* pristine Ru(0001), reaction Ti(NMe2)4 → C8H23N4Ti* + H* (by C-H scission; Ti(NMe2)4 = tetrakis(dimethylamido)titanium) at a full inhibitor layer of bis(dimethylamino)dimethylsilane (bound by SiMe2(NMe2)2 → SiC6H17N2* + ½ H2; 1.9 per nm²), 1.57 nm² slab cell, gas phase at 10 Pa: transition-state theory on r2SCAN+rVV10 (remark: not checked against measurements; assumes that the H is carried off; the inhibitors move aside, over an unknown barrier; with estimated vibrations) log10 of the net turnover frequency in s⁻¹ at 150 °C, neglecting competing reactions -11.7, log10 of the net turnover frequency in s⁻¹ at 250 °C, neglecting competing reactions -10.7, log10 of the net turnover frequency in s⁻¹ at 350 °C, neglecting competing reactions -10.1
* Re(0001) bearing 1.0 terrace F per nm², etch step *ReO3 + *F → ReO3F(g) (the Re is an adatom, and takes F from the terrace), in-plane supercell area: 1.05 nm2: r2SCAN+rVV10 (remark: not checked against measurements) activation energy barrier 0.99 eV, largest cumulative energy rise from any state to a later one on the reaction and desorption pathway 3.41 eV
* gas-phase reaction CH3C(CH2)CH3 → CH3CCH2 + CH3: a collision-limit estimate on ωB97M-V//PBE0-D3(BJ) with Lindemann falloff (remark: not checked against measurements) log10 of the upper limit to the rate constant in s⁻¹ at 300 °C in 100 Pa of N2 -18.6
* gaseous GeH(NH2)2, name: diamidohydridogermanium: r2SCAN-D4//ωB97X-D3(BJ) (remark: not checked against measurements) IP_vert 7.33 eV, adiabatic ionization energy 6.39 eV, vertical first electron affinity 0.42 eV, adiabatic electron affinity 1.29 eV, anion vertical detachment energy 2.22 eV
* single Ca impurity atom in a bond-switched amorphous SiO2 network at ordinary density, total charge +2, sample mean over the set of cells: r²SCAN (remark: not checked against measurements; the glass is a bond-switching model) diffusion barrier for 10 Å of travel starting at the global-minimum site 1.04 eV
* interstitial hydrogen near the interface between amorphous SiO2 and the underlying amorphous InGaZnO4, d = 5.7 Å from interface 1 into a-SiO2, bonding: 1 O (q = +1), 1 Si (q = -1): HISS (remark: one site in one model; one charge is only metastable; includes a wider rearrangement of the stack; its depth differs with its charge; the same calculation in HSE06 missed its lab check) (+1/-1) charge transition level above the VBM of amorphous InGaZnO4 4.01 eV
* O/2H-MoS2 (adatom on a free-standing monolayer, εxx = εyy = +4%): r2SCAN+rVV10 (remark: not checked against measurements) ΔHf(q = 0) vs O2 gas -0.66 eV
* bare W(110) surface relative to amorphous TiO2 with 4.1 OH nm⁻², initial uptake of tetrakis(dimethylamido)hafnium after the inhibitor acetylacetone (enol) (100 Pa; a full layer wherever it stays), under 10 Pa of precursor: transition-state theory on r2SCAN+rVV10 (no better than guessing on published processes) (remark: this method missed its lab check on sticking probabilities; first steps on ideal surfaces, not a film's selectivity; one patch of a glass that a learned potential made; this approach missed its lab check on selectivity; uptake on W(110) may be too high) log10 of the relative uptake rate on W(110) versus TiO2 at 150 °C -16.5
* Pbcn-phase Hf0.5Zr0.5O2 with Ge substituting 18.8% of the cations, zero stress, one Hf13Zr13Ge6O64 special quasirandom structure (SQS): HSE06 on r2SCAN+rVV10 geometries (remark: not checked against measurements; the polar phase is strongly distorted) total energy difference with respect to the polar Pca2_1 polymorph -7.8 meV per formula unit
* an isolated pair of neutral Cl and Co atoms, lowest electronic state found, classical scattering by the repulsive part of the potential, Cl striking Co at rest, by laboratory energy: scalar-relativistic r2SCAN (remark: not checked against measurements) nuclear contribution to the stopping cross section at 160 eV 219 eV Å², nuclear contribution to the stopping cross section at 480 eV 398 eV Å², nuclear contribution to the stopping cross section at 1602 eV 702 eV Å², nuclear contribution to the stopping cross section at 4805 eV 994 eV Å²
* net deposition reaction WF6 (g) + 10 SiH3Cl (g) -> WSi2 (s) + 5 SiCl2 (g) + 3 SiF2 (g) + 15 H2 (g): ωB97M-V with measured sublimation enthalpies and rev-vdW-DF2's formation energy of the solid (remark: this method missed its lab check) enthalpy change of the reaction at 298 K 3.83 eV
* a-In-Ga-O (cation ratio In:Ga = 3:1), O atom (bonded to 2 In and 1 Ga at 1.83 to 2.07 Å), non-defective cell, melt-quench realization 4: LAK on r2SCAN geometries (remark: such values missed their lab check; a learned potential made the glass) C_Q (e²qQ/h) of ¹⁷O 5.21 MHz
* gas-phase dissociative electron attachment e⁻ + SiBr(OMe) → SiBr⁻ + OCH3: ωB97M-V//ωB97X-D3(BJ) (remark: not checked against measurements) thermochemical threshold at 0 K 3.54 eV
* free-standing rutile (P42/mnm) TiO2(110) slab with 4 cation layers, double-sided adsorption, 1 NH3 per side per (2×1) cell of 38 Å²: r2SCAN+rVV10 (remark: the same calculation in HSE06 missed its lab check; sensitive to the arrangement of H; the k-mesh can miss a band edge) bulk-referenced ionization potential (average of the two surfaces) 5.59 eV
* gas-phase reaction SiH(NMe2)3 + H2O → SiH(NMe2)2(OH) + HNMe2: transition-state theory on ωB97M-V//PBE0-D3(BJ) (remark: not checked against measurements; the barrier from the reactants' complex may be much higher) log10 of the pseudo-first-order rate constant in s⁻¹ at 100 Pa of co-reactant and 200 °C -5.8, log10 of the pseudo-first-order rate constant in s⁻¹ at 100 Pa of co-reactant and 300 °C -4.5, log10 of the pseudo-first-order rate constant in s⁻¹ at 100 Pa of co-reactant and 400 °C -3.5
* free-standing (100) slab of antipolar orthorhombic (Pbca) Hf0.5Zr0.5O2 with 6 cation layers, clean film at a biaxial strain of -3%, Hf planes alternating with Zr planes, indexed to a 10.0 × 5.2 × 5.1 Å bulk cell: HSE06 on r2SCAN+rVV10 geometries (remark: not checked against measurements) energy of the corresponding bulk at the same strain with respect to unstrained monoclinic (P21/c) bulk 137.2 meV per cation
* the gas-phase dissociative ionization e⁻ + SnH2(CO) → SnH2⁺ (as loosely held pieces) + CO + 2 e⁻: B2GP-PLYP-D3(BJ)//ωB97X-D3(BJ) (remark: not checked against measurements) thermochemical threshold at 0 K 8.07 eV
* amorphous HfO2 with 6.7 F per nm², ligand transfer F* + Al(C2H5)3 → C2H5* + AlF(C2H5)2, which hands C2H5 to a top Hf atom (originally bonded to 5 F and 1 O), 1.19 nm² cell: r2SCAN+rVV10 (remark: one patch of a glass that a learned potential made; the surface is metastable, as it has a lower form) Bader atomic charge of the reacting hafnium atom in the transition-state structure 2.75 e, Bader atomic charge of the reacting fluorine atom in the transition-state structure -0.85 e, Bader atomic charge of the reacting aluminum atom in the transition-state structure 2.44 e, Bader atomic charge of the reacting carbon atom in the transition-state structure -0.62 e
* tetragonal (P42/nmc) Hf0.25Zr0.75O2 with uncompensated vacancies on 4.69% of the O sites, stress-free, one quasi-random Zr24Hf8O61 cell: HSE (remark: not checked against measurements) shortest pseudocubic lattice parameter 5.060 Å, intermediate pseudo-cubic cell parameter 5.067 Å, longest pseudocubic axis 5.180 Å
* a-Ga-Zn-O (cation ratio Ga:Zn = 1:5), Zn atom (bonded to 4 O; 3.13 Å from the defect) at interstitial H (charge -1; as a hydroxyl; nearest metals Zn at 2.3 Å, Zn at 2.4 Å, Ga at 2.5 Å, Zn at 2.5 Å and Zn at 2.6 Å): LAK on r2SCAN geometries (remark: such values missed their lab check; a learned potential made the glass; it may ionize in a larger cell; metals trap two of the electrons, and in HSE06 such forms are almost never as stable as charge +1; includes a lasting rearrangement of the glass) QCC C_Q for Zn-67 19.0 MHz
* Ge-Si bond breaking by HF2⁻(aq) in SiGe modeled as a GeH2(OH)-SiH3 cluster, 1 M etchant, +3 explicit H2O, direct reaction, no adduct formed: ωB97M-V/SMD//B3LYP-D4 (remark: this method missed its lab check) ΔE_elec of the reactant complex vs. separated reactants -33.7 kJ/mol, electronic energy of the first transition state relative to the separated reactants (Ge-F forms and Ge-Si breaks) 89.7 kJ/mol, Eel(INT, bond broken, new group on the center) − Eel(separated reactants) 87.0 kJ/mol, relative electronic energy of TS2 (2 H transfers, separated reactants as zero) 96.2 kJ/mol, electronic energy ΔE of the product complex referenced to the free reactants -72.3 kJ/mol
* TiN(100) (clean surface), HfCl4 adsorbed on a full inhibitor layer of butanal (bound by butanal → C4H7O* + ½ H2; 5.6 per nm²), less one molecule per cell,, 1.78 nm² slab cell, gas phase at 10 Pa: transition-state theory on r2SCAN+rVV10 (remark: not checked against measurements; it binds more strongly between the inhibitors; with estimated vibrations) log10 θ_mol,eq (fractional, non-reactive) at 250 °C -9.2
* monoclinic gallium(III) oxide, aluminum substitutional on gallium, tet. Ga position, uncharged, defect conc. 1E20 cm-3: PBEsol (partly with r2SCAN force constants) + T-matrix and Boltzmann transport (remark: the same calculation in r2SCAN missed its lab check) average inverse phonon lifetime due to defects at 1.5 THz 0.23 ns⁻¹, average inverse phonon lifetime due to defects at 2 THz 0.95 ns⁻¹, average inverse phonon lifetime due to defects at 3 THz 5.0 ns⁻¹, average inverse phonon lifetime due to defects at 4 THz 20 ns⁻¹, average inverse phonon lifetime due to defects at 6 THz 55 ns⁻¹
* shorted FeCAP made of (001)-oriented Pca21 Hf0.5Zr0.5O2 and Mo(110) electrodes, abrupt single-domain model, ordered alloy of 8 cation layers, bcc Mo coherently strained to the film, cubic fluorite as the polarization reference, full Al substitution of the terminal cations and 1/2 O vacancies per terminal cation at the top interface, polarized upward: PBEsol on r2SCAN+rVV10 geometries (remark: not checked against measurements) normal component of the electric field within the film (negative if directed against the polarisation) -3.1 MV/cm